Computed values

polar o-HfO2 co-doped on the cation sublattice with Mg (3.12%) and Mo (3.12%), cell relaxed to zero stress, single Hf30MgMoO64 SQS, all units switched together through Pbcm, oxygen penetrating the cation planes by r2SCAN+rVV10 (remark: not checked against measurements) -> ferroelectric switching barrier 160.0 meV per formula unit, reaction energy of polarization switching, E_final − E_initial, without dopant rearrangement -1.0 meV per formula unit, ferroelectric polarization P_s along c, half of the total reversal 2P_s 69.0 μC/cm²
Ce-doped wurtzite ZnO with Ce on 4.17% of cation sites and charge-compensating vacancies on 4.17% of cation sites, zero pressure, single Zn44Ce2O48 SQS realization, uniform (no nucleation or domain walls) switching through the layered hexagonal structure by LDA (remark: not checked against measurements; includes an atom's hop to another site) -> ferroelectric switching barrier 130.4 meV per formula unit, reaction energy of polarization switching, E_final − E_initial, without dopant rearrangement 11.1 meV per formula unit, ferroelectric polarization P_s along c, half of the total reversal 2P_s 91.4 μC/cm²
polar orthorhombic (Pca21) ZrO2 with Sr on 3.12% of the cation sites and Ta on 6.25% of the cation sites, stress-free, one quasi-random Zr29Ta2SrO64 cell, lowest unconstrained path found for polarization reversal in 32 formula units by r²SCAN (remark: not checked against measurements) -> ferroelectric switching barrier 30.1 meV per formula unit
wurtzite Al0.67Sc0.33N with Y on 16.7% of the cation sites, (0001) film at -1% biaxial strain, one quasi-random Al24Sc16Y8N48 cell, lowest unconstrained path found for polarization reversal in 48 formula units by PBEsol (remark: not checked against measurements) -> ferroelectric switching barrier 47.4 meV per formula unit
wurtzite BeO with Mg on 16.7% of the cation sites, stress-free, one quasi-random Be40Mg8O48 cell, lowest unconstrained path found for polarization reversal in 48 formula units by r2SCAN+rVV10 (remark: not checked against measurements) -> ferroelectric switching barrier 43.0 meV per formula unit
polar orthorhombic (Pca21) Hf0.5Zr0.5O2 with uncompensated vacancies on 3.12% of the O sites, (001) film at -2% biaxial strain, one quasi-random Hf16Zr16O62 cell, uniform polarization reversal through the tetragonal structure by HSE06 on r2SCAN+rVV10 geometries (remark: not checked against measurements) -> ferroelectric switching barrier 58.6 meV per formula unit
N,F-codoped polar orthorhombic ZrO2 (Pca2_1) with N on 1.56% and F on 1.56% of the anion sites, crossing pathway (O through the cation planes, via Pbcm), uniform ferroelectric switching in a Zr32O62NF supercell at zero stress by LDA (remark: not checked against measurements) -> ferroelectric switching barrier 131.7 meV per formula unit, reaction energy of polarization switching, E_final − E_initial, without dopant rearrangement 2.9 meV per formula unit, ferroelectric polarization P_s along c, half of the total reversal 2P_s 65.6 μC/cm²
wurtzite GaN co-doped with Ca (12.5% of cation sites) and Ge (12.5% of cation sites), σ = 0, Ga36Ca6Ge6N48 SQS (one configuration), lowest path found for P reversal of 48 f.u., no constraint on the path by PBEsol (remark: not checked against measurements) -> ferroelectric switching barrier 77.3 meV per formula unit
wurtzite GaN co-doped with Ca (4.17% of cation sites) and Ge (4.17% of cation sites), σ = 0, Ga44Ca2Ge2N48 SQS (one configuration), lowest path found for P reversal of 48 f.u., no constraint on the path by LDA (remark: not checked against measurements) -> ferroelectric switching barrier 111.7 meV per formula unit
wurtzite AlN with Mg on 16.7% of the cation sites and Zr on 16.7% of the cation sites, (0001) film at -1% biaxial strain, one quasi-random Al32Mg8Zr8N48 cell, lowest unconstrained path found for polarization reversal in 48 formula units by LDA (remark: not checked against measurements) -> ferroelectric switching barrier 66.8 meV per formula unit
La–Sc co-doped polar o-phase ZrO2 (Pca2_1) with La on 6.25% and Sc on 6.25% of cation sites, compensated by vacancies on 3.12% of O sites, σ = 0, Zr28La2Sc2O62 SQS (one configuration), lowest path found for P reversal of 32 f.u., no constraint on the path by HSE06 on r2SCAN+rVV10 geometries (remark: not checked against measurements; a more distorted form of the stress-free polar phase is lower; the saddle is unconfirmed) -> ferroelectric switching barrier 11.4 meV per formula unit
wurtzite GaN co-doped with Mg (25% of cation sites) and Sn (25% of cation sites), σ = 0, Ga24Mg12Sn12N48 SQS (one configuration), lowest path found for P reversal of 48 f.u., no constraint on the path by LDA (remark: not checked against measurements) -> ferroelectric switching barrier 93.2 meV per formula unit
wurtzite AlN co-doped with Ca (8.33% of cation sites) and Zr (8.33% of cation sites), (0001) layer, -1% biaxial strain, one quasi-random Al40Ca4Zr4N48 structure, lowest polarization-inversion path found with no constraint on the path, 48 formula units by r²SCAN (remark: not checked against measurements) -> ferroelectric switching barrier 71.5 meV per formula unit
vacancy-compensated Y-doped Pca2₁ HfO2, Y on 12.5% of cation sites and vacancies on 3.12% of O sites, uniform cation-plane-crossing switching path through Pbcm (oxygen crosses), (111) film, ε_biax = 0%, one quasirandom Hf28Y4O62 cell by PBEsol (remark: not checked against measurements) -> ferroelectric switching barrier 179.1 meV per formula unit, reaction energy of polarization switching, E_final − E_initial, without dopant rearrangement 19.9 meV per formula unit, ferroelectric polarization P_s along c, half of the total reversal 2P_s 70.0 μC/cm²
wurtzite AlN with B on 4.17% of the cation sites and La on 4.17% of the cation sites, stress-free, one quasi-random Al44B2La2N48 cell, lowest unconstrained path found for polarization reversal in 48 formula units by HSE06 on r2SCAN+rVV10 geometries (remark: not checked against measurements) -> ferroelectric switching barrier 69.2 meV per formula unit
vacancy-compensated Be-doped Pca2₁ HfO2, Be on 3.12% of cation sites and vacancies on 1.56% of O sites, (001) layer under equibiaxial strain of -2%, one Hf31BeO63 special quasi-random cell, domain-wall-free polarization reversal through the tetragonal phase by LDA (remark: not checked against measurements; the tetragonal structure is distorted) -> ferroelectric switching barrier 55.8 meV per formula unit, reaction energy of polarization switching, E_final − E_initial, without dopant rearrangement 3.4 meV per formula unit, ferroelectric polarization P_s along c, half of the total reversal 2P_s 57.6 μC/cm²
polar o-ZrO2 co-doped on the cation sublattice with La (6.25%) and Nb (6.25%), (001) layer under equibiaxial strain of -2%, one Zr28La2Nb2O64 special quasi-random cell, domain-wall-free polarization reversal through the tetragonal phase by PBEsol (remark: not checked against measurements) -> ferroelectric switching barrier 23.8 meV per formula unit, reaction energy of polarization switching, E_final − E_initial, without dopant rearrangement -6.7 meV per formula unit, ferroelectric polarization P_s along c, half of the total reversal 2P_s 57.4 μC/cm²
vacancy-compensated Pr-doped Pca2₁ HfO2, Pr on 6.25% of cation sites and vacancies on 1.56% of O sites, σ = 0, Hf30Pr2O63 SQS (one configuration), lowest path found for P reversal of 32 f.u., no constraint on the path by HSE06 on r2SCAN+rVV10 geometries (remark: not checked against measurements) -> ferroelectric switching barrier 57.3 meV per formula unit
polar o-HfO2 co-doped on the cation sublattice with Si (3.12%) and Sn (3.12%), σ = 0, Hf30SiSnO64 SQS (one configuration), lowest path found for P reversal of 32 f.u., no constraint on the path by LDA (remark: not checked against measurements) -> ferroelectric switching barrier 37.8 meV per formula unit
polar orthorhombic (Pca21) Hf0.5Zr0.5O2 with N on 1.56% of the anion sites and F on 1.56% of the anion sites, stress-free, one quasi-random Hf16Zr16O62NF cell, lowest unconstrained path found for polarization reversal in 32 formula units by r²SCAN (remark: not checked against measurements) -> ferroelectric switching barrier 59.8 meV per formula unit
polar o-ZrO2 co-doped on the cation sublattice with Ca (6.25%) and Nb (12.5%), σ = 0, Zr26Nb4Ca2O64 SQS (one configuration), lowest path found for P reversal of 32 f.u., no constraint on the path by PBEsol (remark: not checked against measurements) -> ferroelectric switching barrier 20.9 meV per formula unit
vacancy-compensated Eu-doped Pca2₁ ZrO2, Eu on 6.25% of cation sites and vacancies on 1.56% of O sites, stress-free, one Zr30Eu2O63 SQS, homogeneous ferroelectric reversal along the tetragonal-mediated path by LDA (remark: not checked against measurements) -> ferroelectric switching barrier 27.5 meV per formula unit, reaction energy of polarization switching, E_final − E_initial, without dopant rearrangement 17.0 meV per formula unit, ferroelectric polarization P_s along c, half of the total reversal 2P_s 49.2 μC/cm²
vacancy-compensated Sr-doped Pca2₁ Hf0.5Zr0.5O2, Sr on 3.12% of cation sites and vacancies on 1.56% of O sites, (001)-oriented film at -2% epitaxial strain, biaxial, one Zr16Hf15SrO63 special quasirandom structure, uniform switching in which polar layers become spacers and vice versa by r²SCAN (remark: not checked against measurements) -> ferroelectric switching barrier 64.8 meV per formula unit, reaction energy of polarization switching, E_final − E_initial, without dopant rearrangement 26.3 meV per formula unit, ferroelectric polarization P_s along c, half of the total reversal 2P_s 53.7 μC/cm²
noncentrosymmetric orthorhombic Pca2₁ polymorph of ZrO2, (101) film, +1% biaxial strain, homogeneous switching via the tetragonal phase by PBEsol (remark: not checked against measurements) -> ferroelectric switching barrier 36.6 meV per formula unit, ferroelectric polarization P_s along c, half of the total reversal 2P_s 51.7 μC/cm²